Calculated properties

1. Na3AgS2 [Ibam], ion: Ag, by: vacancy: the learned potential PET-MAD (on structures that it relaxed and DFT didn't) migration barrier for Ag by vacancies, by a learned potential 0.34 eV
2. Ag2BrCl [P4/mmm], ion: Ag, by: vacancy: the learned potential PET-MAD (on structures that it relaxed and DFT didn't) migration barrier for Ag by vacancies, by a learned potential 0.18 eV, migration barrier for Ag by vacancies in all three directions, by a learned potential 0.26 eV
3. Ag4BrCl3 [Pm-3m], ion: Ag, by: vacancy: the learned potential PET-MAD (on structures that it relaxed and DFT didn't) migration barrier for Ag by vacancies, by a learned potential 0.26 eV, migration barrier for Ag by vacancies in all three directions, by a learned potential 0.26 eV